Calculated properties

Within HSE06, As₂CsPRb in Fmmm is found to have a computed Eg^dir of 1.11 eV and a bandgap calculated with spin–orbit coupling (SOC) of 1.04 eV.
Within r²SCAN, Al₃La₂Pt₄Sc in P-4m2 is found to have an elastic modulus c11 of 145 GPa, an elastic modulus c12 of 85.6 GPa, an elastic modulus c13 of 105 GPa, an elastic modulus c33 of 156 GPa, an elastic modulus c44 of 30.2 GPa and an elastic modulus c66 of 9.6 GPa.
Within r²SCAN, Rb₂SnF₆ (rubidium hexafluorostannate) in P-3m1 is found to have a number of electrons in occupied 4p states per Rb atom of 6.0, a barycentre of the filled part of the Rb 4p band referenced to the valence band edge Ev of -6.21 eV, a number of electrons in occupied 5s states per Sn atom of 0.5, a barycentre of the filled part of the Sn 5s band referenced to the valence band edge Ev of -4.69 eV, a number of electrons in occupied 5p states per Sn atom of 0.7 and a barycentre of the filled part of the Sn 5p band referenced to the valence band edge Ev of -2.45 eV.
Within r²SCAN, Rh₄RuTi₅ in P4/mmm is found to have a volume per atom of 15 A^3/atom.
GdFe4Al8 in I4/mmm was studied in r²SCAN, where its formation energy per atom equals -0.4 eV/atom.
Within r2SCAN+U, Cd₂F₉NiTl₃ in P-3m1 is found to have a number of electrons in occupied 6s states per Tl atom of 1.9, a barycentre of the filled part of the Tl 6s band referenced to the valence band edge Ev of -2.08 eV, a number of electrons in occupied 6p states per Tl atom of 0.5, a barycentre of the filled part of the Tl 6p band referenced to the valence band edge Ev of -2.90 eV, a number of electrons in occupied 4d states per Cd atom of 9.9 and a barycentre of the filled part of the Cd 4d band referenced to the valence band edge Ev of -5.65 eV.
Sr2CaPt in Cmcm was studied in r2SCAN+rVV10, where its reflectivity for light of wavelength 450 nm equals 40 %, its reflectivity for light of wavelength 550 nm equals 60 %, its reflectivity for light of wavelength 633 nm equals 61 % and its reflectivity for light of wavelength 650 nm equals 60 %.
Within r2SCAN+rVV10, NiCr2Te2 in Ibam is found to have a magnitude of ms(Cr) with SOC of 3.32 μ_B.
B₂Bi₄O₉ in P2₁/c was studied in HSE06, where its computed bandgap energy equals 4.0 eV. In the lab, it shows a band gap of 3.02 eV.
Within r2SCAN+rVV10, As₅BiY₆ in C2/m is found to have an elastic modulus c11 of 145 GPa, an elastic modulus c12 of 38.6 GPa, an elastic modulus c13 of 51.8 GPa, an elastic modulus c22 of 145 GPa, an elastic modulus c23 of 51.5 GPa and an elastic modulus c33 of 132 GPa.
The Mössbauer signal from 193Ir nuclei in Ge₂Ir in Pnnm was studied in r²SCAN, where its Ir isomer shift δ (vs. Ir metal) equals -0.18 mm/s.
LaMg11In in C2/m was studied in r²SCAN, where its real part of the dielectric function at 633 nm equals -22 and its imaginary permittivity ε″ at 633 nm equals 21.
Within r2SCAN+rVV10, C₁₄H₁₀Cu₂N₆O in Pc is found to have a formation energy per atom of 0.0 eV/atom.
BaInMg₂Ni in P4/mmm was studied in r²SCAN, where its EFG Vzz (Mg) equals -3.08 ×10²¹ V/m², its asymmetry parameter η of the Mg EFG tensor equals 0.20, its magnitude of the Mg quadrupole coupling constant equals 14.8 MHz, its position of the highest-frequency peak in the magnesium NQR spectrum equals 4.41 MHz, its EFG Vzz (In) equals -23.0 ×10²¹ V/m² and its asymmetry parameter η of the In EFG tensor equals 0.00.
Al₆Ga₂Rh in P-62m was studied in r²SCAN, where its formation energy per atom equals -0.3 eV/atom.
CuF₄Rb in P2₁/c was studied in r²SCAN, where its conduction-band effective mass along a equals 0.95 m0, its b-axis electron effective mass equals 3.0 m0 and its electron effective mass along c equals 3.1 m0.